First-principles data

According to HSE06 on r2SCAN geometries, an O atom (bonded to 1 In and 2 Ga; 3.11 Å from the defect) at interstitial H (charge -1; as a hydroxyl; nearest metals Ga at 2.6 Å, In at 2.7 Å, Ga at 2.8 Å, Ga at 3.1 Å and Ga at 3.2 Å) in a-In-Ga-O (cation ratio In:Ga = 1:5) (remark: such values missed their lab check; a learned potential made the glass; metals trap two of the electrons, and in HSE06 such forms are almost never as stable as charge +1; includes a lasting rearrangement of the glass) has a ¹⁷O C_Q of 4.39 MHz.

According to r2SCAN with semicore states, an O atom (bonded to 4 In at 2.14 to 2.36 Å) in a-InGaZnO (In:Ga:Zn = 2:3:1) (defect-free, quenched sample 4) (remark: such values missed their lab check; a learned potential made the glass; the sign means little, as η is near 1) has a ¹⁷O C_Q of 2.49 MHz.